{"compound": "Sc3Ir2Au", "space_group": "P4/mmm, No. 123", "system": "197Au Mössbauer spectrum", "method": "DFT (r2SCAN)", "quadrupole splitting (Au) [mm/s]": 0.35, "field gradient Vzz (Au) [×10²¹ V/m²]": 3.30, "field gradient's asymmetry (Au)": 0.00}
{"compound": "Ti3IrS8", "space_group": "R-3m, No. 166", "system": "193Ir Mössbauer spectrum", "method": "r²SCAN+rVV10", "quadrupole splitting (Ir) [mm/s]": -3.03, "field gradient Vzz (Ir) [×10²¹ V/m²]": -19.6, "field gradient's asymmetry (Ir)": 0.01}
{"compound": "IrOF2", "space_group": "Pca2_1, No. 29", "system": "193Ir Mössbauer spectrum", "method": "r²SCAN+rVV10", "quadrupole splitting (Ir) [mm/s]": -1.85, "field gradient Vzz (Ir) [×10²¹ V/m²]": -11.1, "field gradient's asymmetry (Ir)": 0.70}
{"compound": "ZrPdAu", "space_group": "I4mm, No. 107", "system": "197Au Mössbauer spectrum", "method": "DFT (r2SCAN)", "quadrupole splitting (Au) [mm/s]": -1.65, "field gradient Vzz (Au) [×10²¹ V/m²]": -15.6, "field gradient's asymmetry (Au)": 0.00}
{"compound": "iridium tribromide", "space_group": "C2/m, No. 12", "system": "193Ir Mössbauer spectrum", "method": "r²SCAN+rVV10", "quadrupole splitting (Ir) [mm/s]": 0.52, "field gradient Vzz (Ir) [×10²¹ V/m²]": 3.40, "field gradient's asymmetry (Ir)": 0.03}
{"compound": "CaSnSe2", "space_group": "P4/mmm", "system": "119Sn Mössbauer spectrum", "method": "r²SCAN+rVV10", "quadrupole splitting (Sn) [mm/s]": -0.05, "field gradient Vzz (Sn) [×10²¹ V/m²]": 0.63}
{"compound": "Mn2NiIr", "space_group": "I-4m2, No. 119", "system": "193Ir Mössbauer spectrum", "method": "DFT (r2SCAN)", "quadrupole splitting (Ir) [mm/s]": -0.80, "field gradient Vzz (Ir) [×10²¹ V/m²]": -5.03, "field gradient's asymmetry (Ir)": 0.43}
{"compound": "RbAuPuTe3", "space_group": "Cmcm, No. 63", "system": "197Au Mössbauer spectrum", "method": "r²SCAN+rVV10", "quadrupole splitting (Au) [mm/s]": -0.55, "field gradient Vzz (Au) [×10²¹ V/m²]": -5.16, "field gradient's asymmetry (Au)": 0.26}
{"compound": "Mg4NiIrIn2", "space_group": "P-6m2, No. 187", "system": "193Ir Mössbauer spectrum", "method": "DFT (r2SCAN)", "quadrupole splitting (Ir) [mm/s]": -0.22, "field gradient Vzz (Ir) [×10²¹ V/m²]": -1.41, "field gradient's asymmetry (Ir)": 0.00}
{"compound": "Zr3NiIrAuAl3", "space_group": "P-6", "system": "193Ir Mössbauer spectrum", "method": "DFT (r2SCAN)", "quadrupole splitting (Ir) [mm/s]": 6.77, "field gradient Vzz (Ir) [×10²¹ V/m²]": 43.9, "field gradient's asymmetry (Ir)": 0.00}
{"compound": "IrAg2Sn8", "space_group": "P-1", "system": "193Ir Mössbauer spectrum", "method": "DFT (r2SCAN)", "quadrupole splitting (Ir) [mm/s]": -1.12, "field gradient Vzz (Ir) [×10²¹ V/m²]": -6.87, "field gradient's asymmetry (Ir)": 0.59}
{"compound": "Nb2Ir2Au", "space_group": "P4/mbm, No. 127", "system": "197Au Mössbauer spectrum", "method": "DFT (r2SCAN)", "quadrupole splitting (Au) [mm/s]": 1.37, "field gradient Vzz (Au) [×10²¹ V/m²]": 12.9, "field gradient's asymmetry (Au)": 0.00}
{"compound": "GaIrS", "space_group": "Pmn2_1, No. 31", "system": "193Ir Mössbauer spectrum", "method": "DFT (r2SCAN)", "quadrupole splitting (Ir) [mm/s]": 5.07, "field gradient Vzz (Ir) [×10²¹ V/m²]": 31.1, "field gradient's asymmetry (Ir)": 0.59}
{"compound": "LaAuGe2", "space_group": "Cmcm, No. 63", "system": "197Au Mössbauer spectrum", "method": "DFT (r2SCAN)", "quadrupole splitting (Au) [mm/s]": -0.47, "field gradient Vzz (Au) [×10²¹ V/m²]": -4.13, "field gradient's asymmetry (Au)": 0.65}
{"compound": "Ti5AuSn3", "space_group": "Ima2", "system": "197Au Mössbauer spectrum", "method": "DFT (r2SCAN)", "quadrupole splitting (Au) [mm/s]": 0.59, "field gradient Vzz (Au) [×10²¹ V/m²]": 5.57, "field gradient's asymmetry (Au)": 0.20}
{"compound": "PdAu2Zn6", "space_group": "Immm, No. 71", "system": "197Au Mössbauer spectrum", "method": "DFT (r2SCAN)", "quadrupole splitting (Au) [mm/s]": 1.54, "field gradient Vzz (Au) [×10²¹ V/m²]": 14.5, "field gradient's asymmetry (Au)": 0.17}
{"compound": "Sr4IrBi", "space_group": "C2/c, No. 15", "system": "193Ir Mössbauer spectrum", "method": "DFT (r2SCAN)", "quadrupole splitting (Ir) [mm/s]": -3.19, "field gradient Vzz (Ir) [×10²¹ V/m²]": -19.7, "field gradient's asymmetry (Ir)": 0.54}
{"compound": "ZrAuInGa", "space_group": "Pmmm, No. 47", "system": "197Au Mössbauer spectrum", "method": "DFT (r2SCAN)", "quadrupole splitting (Au) [mm/s]": 1.80, "field gradient Vzz (Au) [×10²¹ V/m²]": 17.0, "field gradient's asymmetry (Au)": 0.03}
{"compound": "LaNiIrAs2", "space_group": "P4/nmm, No. 129", "system": "193Ir Mössbauer spectrum", "method": "DFT (r2SCAN)", "quadrupole splitting (Ir) [mm/s]": -1.19, "field gradient Vzz (Ir) [×10²¹ V/m²]": -7.71, "field gradient's asymmetry (Ir)": 0.00}
{"compound": "Y3Au2Zn9", "space_group": "Immm, No. 71", "system": "197Au Mössbauer spectrum", "method": "DFT (r2SCAN)", "quadrupole splitting (Au) [mm/s]": 1.84, "field gradient Vzz (Au) [×10²¹ V/m²]": 15.1, "field gradient's asymmetry (Au)": 0.97}
{"compound": "CaCd2IrO6", "space_group": "P2_1/c, No. 14", "system": "193Ir Mössbauer spectrum", "method": "DFT (r2SCAN)", "quadrupole splitting (Ir) [mm/s]": -1.82, "field gradient Vzz (Ir) [×10²¹ V/m²]": -10.5, "field gradient's asymmetry (Ir)": 0.88}
{"compound": "Yb3AuIn3Ge2", "space_group": "P-62m", "system": "197Au Mössbauer spectrum", "method": "DFT (r2SCAN)", "quadrupole splitting (Au) [mm/s]": -0.21, "field gradient Vzz (Au) [×10²¹ V/m²]": -1.99, "field gradient's asymmetry (Au)": 0.00}
{"compound": "Ca2NiIrZn", "space_group": "Imm2, No. 44", "system": "193Ir Mössbauer spectrum", "method": "DFT (r2SCAN)", "quadrupole splitting (Ir) [mm/s]": -4.03, "field gradient Vzz (Ir) [×10²¹ V/m²]": -24.7, "field gradient's asymmetry (Ir)": 0.60}
{"compound": "Pd6AuGa2", "space_group": "Fmmm, No. 69", "system": "197Au Mössbauer spectrum", "method": "DFT (r2SCAN)", "quadrupole splitting (Au) [mm/s]": -0.58, "field gradient Vzz (Au) [×10²¹ V/m²]": -5.45, "field gradient's asymmetry (Au)": 0.24}
{"compound": "Sc2IrSi", "space_group": "Amm2, No. 38", "system": "193Ir Mössbauer spectrum", "method": "DFT (r2SCAN)", "quadrupole splitting (Ir) [mm/s]": -3.56, "field gradient Vzz (Ir) [×10²¹ V/m²]": -21.1, "field gradient's asymmetry (Ir)": 0.76}
{"compound": "SrIrO4", "space_group": "Cmc2_1, No. 36", "system": "193Ir Mössbauer spectrum", "method": "DFT (r2SCAN)", "quadrupole splitting (Ir) [mm/s]": -3.58, "field gradient Vzz (Ir) [×10²¹ V/m²]": -20.6, "field gradient's asymmetry (Ir)": 0.89}
{"compound": "Cs6Rb2Au2O", "space_group": "C2/m", "system": "197Au Mössbauer spectrum", "method": "DFT (r2SCAN)", "quadrupole splitting (Au) [mm/s]": -0.59, "field gradient Vzz (Au) [×10²¹ V/m²]": -5.54, "field gradient's asymmetry (Au)": 0.09}
{"compound": "ZrAuGaAl", "space_group": "Pmmm, No. 47", "system": "197Au Mössbauer spectrum", "method": "DFT (r2SCAN)", "quadrupole splitting (Au) [mm/s]": 2.19, "field gradient Vzz (Au) [×10²¹ V/m²]": 20.1, "field gradient's asymmetry (Au)": 0.42}
{"compound": "CsAuBr2", "space_group": "R-3m, No. 166", "system": "197Au Mössbauer spectrum", "method": "r²SCAN+rVV10", "quadrupole splitting (Au) [mm/s]": -4.07, "field gradient Vzz (Au) [×10²¹ V/m²]": -38.4, "field gradient's asymmetry (Au)": 0.00}
{"compound": "Sr2CaIrO6", "space_group": "Fm-3m, No. 225", "system": "193Ir Mössbauer spectrum", "method": "DFT (r2SCAN)", "quadrupole splitting (Ir) [mm/s]": -0.04, "field gradient Vzz (Ir) [×10²¹ V/m²]": -0.26, "field gradient's asymmetry (Ir)": 0.00}
{"compound": "Ag4Au2Ga", "space_group": "Cmmm, No. 65", "system": "197Au Mössbauer spectrum", "method": "DFT (r2SCAN)", "quadrupole splitting (Au) [mm/s]": -0.40, "field gradient Vzz (Au) [×10²¹ V/m²]": -3.66, "field gradient's asymmetry (Au)": 0.34}
{"compound": "Sr4Au2O", "space_group": "I4/mmm, No. 139", "system": "197Au Mössbauer spectrum", "method": "DFT (r2SCAN)", "quadrupole splitting (Au) [mm/s]": 1.35, "field gradient Vzz (Au) [×10²¹ V/m²]": 12.7, "field gradient's asymmetry (Au)": 0.00}